Simulation summary

An O atom (bonded to 3 In and 1 Zn; 3.09 Å from the defect) at an O vacancy (charge 0; the missing O was bonded to 1 In and 3 Zn; nearest metals Zn at 1.7 Å, Zn at 1.8 Å, In at 2.2 Å, Zn at 2.7 Å and In at 3.0 Å) in amorphous In-Zn oxide (In:Zn = 1:2) was studied in HSE06 on r2SCAN geometries (remark: such values missed their lab check; a learned potential made the glass; it may ionize in a larger cell; includes a lasting rearrangement of the glass), where its ¹⁷O quadrupole coupling C_Q (eQV_zz/h) equals -2.90 MHz.

Within HSE06 on r2SCAN geometries, an O atom (bonded to 2 In, 1 Ga and 1 Zn; 3.87 Å from the defect) at interstitial H (charge -1; as a hydroxyl; nearest metals In at 2.4 Å, In at 2.7 Å, In at 2.8 Å, Ga at 2.9 Å and In at 3.4 Å) in amorphous In-Ga-Zn oxide (In:Ga:Zn = 10:1:1) (remark: such values missed their lab check; a learned potential made the glass; the structure isn't a minimum in HSE06; it may ionize in a larger cell; metals trap two of the electrons, and in HSE06 such forms are almost never as stable as charge +1; includes a lasting rearrangement of the glass) is found to have a ¹⁷O quadrupole coupling C_Q (eQV_zz/h) of -1.70 MHz.